DFT results

Calculations on La3Y3Zn3AlSn2 (Imm2) with DFT (PBEsol) yield an E_form of -0.49 eV/atom.
Calculations on ZnRhPt2 (Pmm2, No. 25) with HSE12 yield a calculated energy gap of 0.00 eV.
With SevenNet-0 (machine-learned potential), we obtain for HgAg2GeS3Te (Cm, No. 8) ((001) plane strained biaxially by -1.5%) a strain energy of 1.046 meV per atom and a mean in-plane stress (negative in compression) of -0.436 GPa.
Calculations on AlGaAu3Sb5 (R3m, No. 160) with AM05 yield a DOS near EF (about ±0.2 eV) of 0.524 states/eV per atom.
With DFT (PBEsol), we obtain for AlGa4ScN6 (P3m1, No. 156) a minimum optical phonon frequency ω_min at the Γ point (imaginary modes negative) of 54.97 1/cm, a relative permittivity εr (electronic contribution, averaged over directions) of 6.020, a directionally averaged long-wavelength refractive index of 2.454 and a birefringence (ne − no) of -0.029.
With DFT (PBEsol), we obtain for AlPtTa (Imma, No. 74) (remark: without LO-TO splitting) a highest optical phonon frequency at Γ of 519 1/cm.
With DFT (PBEsol), we obtain for InNaCs2Br6 (Fm-3m, No. 225) an ω_max(Γ) of the simulation cell of 181.5 1/cm.
Calculations on Rh2IrSi2 (C2/m, No. 12) with r2SCAN+SOC yield a calculated energy gap of 0.00 eV.
With DFT (PBEsol), we obtain for GaNiZnBa (R3m, No. 160) a ρ(300 K) of 32.9 micro-ohm cm.
Calculations on ZnGa3Ca2 (Cm, No. 8) with HSE06 hybrid DFT yield a DOS near EF (about ±0.2 eV) of 0.272 states/eV per atom.
Calculations on MnRhPtIn (F-43m) with rSCAN (remark: doubtful: it includes the strain energy of another functional's geometry) yield an E_form of -0.58 eV/atom.
With PET-OMat-S (machine-learned potential), we obtain for Nb2Ti6CN (Fm-3m, No. 225) an E_form of -0.51 eV/atom.